Calculated properties

cluster of 2 rhenium atoms on the otherwise adsorbate-free (110) face of rutile TiO$_2$, energetically preferred flat adsorption geometry by r²SCAN+rVV10 (remark: depends on the slab's thickness) => minimum Re-Re interatomic distance in the cluster 2.33 Å, minimum distance to surface O atoms 1.95 Å, sum of the Bader charges of the cluster atoms 1.11 e, net spin magnetization of the cluster by Hirshfeld partitioning 0.0 Bohr magnetons, adhesion energy relative to the free cluster frozen in its supported geometry (positive = bound) 6.17 eV
supported Re_2 cluster on hydroxylated α-Al$_2$O$_3$(0001) at a bridging-OH density of 15.3 nm⁻², energetically preferred flat adsorption geometry by r²SCAN+rVV10 (remark: may include a change of the surface itself; the flat form isn't level) => minimum Re-Re interatomic distance in the cluster 2.11 Å, minimum distance to surface O atoms 2.15 Å, sum of the Bader charges of the cluster atoms 0.04 e, net spin magnetization of the cluster by Hirshfeld partitioning 0.1 Bohr magnetons, adhesion energy relative to the free cluster frozen in its supported geometry (positive = bound) 1.57 eV
a 5-atom Re cluster on Si(111), with one CH3 on each top Si atom, lowest heaped or upright form by r²SCAN+rVV10 => minimum Re-Re interatomic distance in the cluster 2.27 Å, minimum distance to surface H atoms 2.04 Å, sum of the Bader charges of the cluster atoms 0.22 e, net spin magnetization of the cluster by Hirshfeld partitioning 3.1 Bohr magnetons, adhesion energy relative to the free cluster frozen in its supported geometry (positive = bound) 1.31 eV
adsorbed Re cluster of size n = 6 on Ir(111), most stable isomer not lying flat on the surface by r²SCAN+rVV10 => minimum Re-Re interatomic distance in the cluster 2.35 Å, minimum distance to surface Ir atoms 2.53 Å, sum of the Bader charges of the cluster atoms 1.66 e, net spin magnetization of the cluster by Hirshfeld partitioning 1.4 Bohr magnetons, adhesion energy relative to the free cluster frozen in its supported geometry (positive = bound) 19.54 eV
Re_2/RuAl(110) (clean surface), most stable isomer not lying flat on the surface by DFT (PBEsol) => minimum Re-Re interatomic distance in the cluster 2.24 Å, minimum distance to surface Ru atoms 2.37 Å, sum of the Bader charges of the cluster atoms -0.45 e, net spin magnetization of the cluster by Hirshfeld partitioning 2.6 Bohr magnetons, adhesion energy relative to the free cluster frozen in its supported geometry (positive = bound) 6.00 eV